compound & space group & case & method & remark & result \\
\hline
Ni4Zn & I4/m & (101) surface, 8.9 Å film & DFT-HSE06 & doubtful: it includes the strain energy of another functional's geometry & surface energy σ 1.58 J/m2 \\
Mg$_{4}$Sc$_{5}$Al & P4/mmm, tetragonal & (110) face, 7.4 Å slab & DFT-r2SCAN & - & surface energy σ 1.23 J/m2 \\
CsRbNp$_{2}$Cu$_{2}$S$_{6}$ & Amm2, orthorhombic & - & DFT-PBEsol & - & DOS within ~0.4 eV of E$_{F}$ 1.000 states/eV per atom; degree of spin polarisation around E$_{F}$ 99.99 %; maximum local spin moment 2.922 μB; energy relative to the composition-weighted average of CsNpCuS$_{3}$ and RbNpCuS$_{3}$ in their Cmcm forms 1.945 meV per atom \\
CaBe2Ge2-type ThCo$_{2}$P$_{2}$ & - & - & DFT-HSE06 & - & net spin moment 0.15 μB/atom \\
TiPt$_{8}$ & I4/mmm, tetragonal & - & r2SCAN+SOC & - & DOS within ~0.4 eV of E$_{F}$ 0.815 states/eV per atom \\
CsMg3CdAs3 & Pmm2 & neutral Cs vacancy, 32-atom cell, from the pure elements & DFT-PBEsol & - & E$_{f}$ 2.94 eV \\
Sr$_{4}$PbS$_{5}$ & I4/m, tetragonal & - & PET-OMat-S (machine-learned potential) & - & G$_{H}$ 31.13 GPa; E$_{Hill}$ 77.15 GPa; elastic stiffness constant C$_{11}$ 102.5 GPa; elastic stiffness constant C$_{12}$ 26.64 GPa; elastic stiffness constant C$_{13}$ 18.56 GPa; elastic stiffness constant C$_{33}$ 110.7 GPa \\
Y$_{3}$Al$_{2}$ & P4/mbm, tetragonal & neutral point defect $\mathrm{V_{Al}}$, in the yttrium-rich limit, using a cell of 30 atoms & DFT-HSE06 & doubtful: it includes the strain energy of another functional's geometry & E$_{f}$ 0.76 eV \\